| crystal | space group | functional | states at the Fermi level per eV per atom of its element (Ca 3d) | states at the Fermi level per eV per atom of its element (Zn 3d) |
|---|---|---|---|---|
| CaZn₂ | Imma, orthorhombic | r2SCAN meta-GGA | 0.59 | 0.005 |